Simulation summary

At the r2SCAN meta-GGA level, an As atom occupying a Ge lattice site in Fe$_3$Sn$_2$Ge [P6/mmm] (on 1 of 6 sublattice sites) (remark: not the ground state) shows a substitution energy of -0.18 eV.
At the optB86b-vdW level, Ir substituting for Rh in MgZrRh [Pnma] (1 in 8) (remark: doubtful: it includes the strain energy of another functional's geometry) shows a substitution energy of -0.32 eV.
At the MS-B86bl level, an Al atom occupying a Ga lattice site (6-fold site) in BaIr$_2$Ga$_3$ [Cmcm] (on 1 of 12 sublattice sites) (remark: doubtful: it includes the strain energy of another functional's geometry) shows a substitution energy of -0.37 eV.
At the DFT (PBEsol) level, a Li atom occupying a Cu lattice site in L12 AuCu$_3$ (on 1 of 24 sublattice sites) shows a substitution energy of -0.61 eV.
According to DFT (PBEsol), a Bi atom occupying a Mg lattice site in BaMgH$_4$ [Cmcm] (on 1 of 8 sublattice sites) has a substitution energy of 3.61 eV.
At the vdW-DF-cx level, N substituting for S (next to 2 Hf and 1 V) in Hf2ZrVS8 [P2/m] (1 in 16) (remark: doubtful: it includes the strain energy of another functional's geometry) shows a substitution energy of 0.62 eV.
At the DFT (PBEsol) level, an Al atom occupying a Mg lattice site (4-fold site) in MgV$_2$O$_4$ [R3m] (on 1 of 4 sublattice sites) shows a substitution energy of -0.07 eV.
According to HSE06 hybrid DFT, a Na atom occupying a K lattice site in elpasolite K$_2$LiAlH$_6$ (on 1 of 8 sublattice sites) (remark: doubtful: it includes the strain energy of another functional's geometry) has a substitution energy of 0.36 eV.
At the PET-OMat-S (machine-learned potential) level, Br substituting for Se (site 3 of 4) in Li2ZnGeSe4 [Pc] (1 in 16) shows a substitution energy of 0.06 eV.
According to optB88-vdW, a Zr atom occupying an Y lattice site (next to 12 Si) in Y$_2$PtSi$_3$ [P6/mmm] (on 1 of 8 sublattice sites) (remark: doubtful: it includes the strain energy of another functional's geometry) has a substitution energy of 0.91 eV.
According to SevenNet-0+D3(BJ) (machine-learned potential), Sb substituting for S (site 2 of 3) in In2S3 [P1] (1 in 21) (remark: doubtful: this method may have relaxed the cell to another structure than the given one) has a substitution energy of 1.37 eV.
At the r2SCAN meta-GGA level, an As atom occupying a Pb lattice site in Sc$_3$BPb [R$\bar{3}$m] (on 1 of 7 sublattice sites) shows a substitution energy of -0.36 eV.
At the DFT (PBEsol) level, a Sc atom occupying a Nb lattice site in Ba$_3$SrNb$_2$O$_9$ [P$\bar{3}$m1] (on 1 of 4 sublattice sites) shows a substitution energy of 3.67 eV.
At the DFT (PBEsol) level, a Cr atom occupying a Mn lattice site (site 1 of 3) in MnGa [R$\bar{3}$m] (on 1 of 13 sublattice sites) (remark: doubtful) shows a substitution energy of -0.04 eV.
According to vdW-DF-cx, Sb substituting for Zn (next to 2 Br and 2 Cl) in Zn2Cl3Br [Pmm2] (1 in 8) has a substitution energy of 2.60 eV.
At the DFT (PBEsol) level, a Te atom occupying a Sb lattice site in KBaSb [F$\bar{4}$3m] (on 1 of 8 sublattice sites) (remark: doubtful) shows a substitution energy of -0.74 eV.
According to TM, a Zr atom occupying a Ta lattice site in Ta$_2$Co [I4/mcm] (on 1 of 16 sublattice sites) (remark: doubtful: it includes the strain energy of another functional's geometry) has a substitution energy of 0.30 eV.
At the DFT (PBEsol) level, C substituting for B in Sc2TiRh5B2 [P4/mbm] (1 in 8) shows a substitution energy of 2.12 eV.
At the optB88-vdW level, As substituting for Si in HfPtSi [Pnma] (1 in 8) (remark: doubtful: it includes the strain energy of another functional's geometry) shows a substitution energy of 0.80 eV.
According to DFT-LDA, Hf substituting for Ca in CaMgSb [I4/mmm] (1 in 18) (remark: doubtful: it includes the strain energy of another functional's geometry) has a substitution energy of 1.78 eV.
According to rVV10, a Br atom occupying a S lattice site (3-fold site) in Bi$_4$As$_2$S$_3$ [P$\bar{3}$m1] (on 1 of 12 sublattice sites) has a substitution energy of -0.31 eV.
At the r2SCAN+rVV10 level, a Zn atom occupying a Cu lattice site in Cu$_2$O$_3$ [Fdd2] (on 1 of 12 sublattice sites) shows a substitution energy of -0.81 eV.
According to r2SCAN meta-GGA, an In atom occupying a Si lattice site in Cr3Si-type Mo$_3$Si (on 1 of 8 sublattice sites) has a substitution energy of 2.00 eV.
According to N12, W substituting for Ta (site 2 of 2) in Ta4VMoC4 [P-1] (1 in 12) (remark: doubtful: it includes the strain energy of another functional's geometry) has a substitution energy of 0.88 eV.